When the (112̄0) facet of rhombohedral zirconium niobium carbide (ZrNb₃C₃) (R3m) (d_slab = 4.7 Å) is calculated with PBEsol, the workfunction is 3.57 eV.
We ran r²SCAN on a neutral Zn vacancy (site 3 of 5) in MgCd2Zn5O8 (Pm) (32-atom cell, from the pure elements) and found that its formation enthalpy is 6.35 eV.
We ran HSE06 on the point defect Te_Se (q = 0) (site 4 of 5) in monoclinic Se5 Te1 Zn6 (Cm) (supercell size: 36 atoms) and found that its theoretical widest gap in the density of states around EF is 2.119 eV and its theoretical energy of the lowest unoccupied state relative to the highest occupied state is 2.119 eV.
We ran r2SCAN+SOC on the (101) facet of tetragonal Ti-Mo-Zn compound Ti₃Mo₂Zn (P4/mmm) (d_slab = 12.0 Å) and found that its workfunction is 3.41 eV.
We ran PBEsol on Hf6In2S (Fm-3m) (remark: doubtful: the gap is so narrow that the bands may be crossed or inverted) and found that its theoretical minimum direct energy gap is 0.164 eV.
When trigonal hafnium vanadium nitride (Hf₂VN₃) (P3̄m1) is calculated with r²SCAN (remark: doubtful), the density of electronic states g(E) within roughly 0.2 eV on either side of the Fermi level is 0.475 states/eV per atom.
We ran r²SCAN on the point defect Se_Ru in modified-fluorite RuO₂ (1-in-8 replacement) and found that its lattice constant a is 4.883 Å, its average distance from the impurity site to the 6 nearest atoms is 2.081 Å and its ΔV_atom/V_atom is 2.808 %.
When HfPtPd2 (I4/mmm) is calculated with PET-OMat-S (machine-learned potential), the VRH shear modulus G is 77.46 GPa, the polycrystalline Young's modulus (Hill) is 204.0 GPa, the c11 is 252.5 GPa, the c12 is 164.9 GPa, the c13 is 141.8 GPa and the c33 is 268.4 GPa.
When the (110) facet of tetragonal Ba-Ga compound Ba₉Ga₄ (I4/m) (d_slab = 9.4 Å) is calculated with MACE-MPA-0 (machine-learned potential), the surface energy per unit area is 0.41 J/m².
We ran MS1 on rhombohedral Sc-Pd-Ag compound Sc₃Pd₄Ag (R3̄m) and found that its density of electronic states g(E) within roughly 0.4 eV on either side of the Fermi level is 0.558 states/eV per atom.
We ran r²SCAN on orthorhombic bismuth indium telluride (Bi₃InTe₆) (Cmc2₁) and found that its hole eff. mass (directional harmonic avg.) is 0.406 m_0.
We ran HISS on the point defect C_N in cubic vanadium gallium nitride (V₃Ga₂N) (P4₁32) (C doping level: 25%) and found that its density of electronic states g(E) within roughly 0.4 eV on either side of the Fermi level is 0.338 states/eV per atom.